Computed values

Compound & Symmetry & Method & Result \\
\hline
LaNiGa5 & P4/mmm & HSE03 & lowest ω_opt(Γ) (< 0 if imaginary) 47.08 cm-1 \\
AgNiIn3 intermetallic & P3m1 & DFT (PBEsol) & formation enthalpy -0.08 eV atom⁻¹ \\
SnV4N2O & P-6m2 & PET-OMat-S (machine-learned potential) & elastic stiffness coefficient c11 238.5 GPa; elastic stiffness coefficient c12 171.3 GPa; elastic stiffness coefficient c13 298.2 GPa; elastic stiffness coefficient c33 12.64 GPa; elastic stiffness coefficient c44 71.63 GPa \\
YAg2In4 intermetallic & P4/mmm & PET-MAD-S 1.6 (machine-learned potential) & elastic stiffness coefficient c44 31.07 GPa; ν_H 0.308; longitudinal acoustic velocity (polycrystalline average) 3.498 km/s; v_t (polycrystal) 1.841 km/s; Debye temperature derived from elastic moduli 214.2 K \\